Calculations on CdMnSe2 (Cm) ((001) in-plane biaxial strain of -1.6%) with DFT (PBEsol) yield a magnetic moment of 0.00 μB per atom.
With DFT-LDA, we obtain for VCdBr4 (C2/m) (parallel magnetic moments) a magnetic moment of 0.50 μB per atom.
Calculations on LaCrO3 (R-3c) (-3% biaxial strain in the (10-10) plane) with mBJ yield a magnetic moment of 0.00 μB per atom.
With vdW-DF2, we obtain for ZrRu2N (P4/nmm) a magnetic moment of 0.15 μB per atom.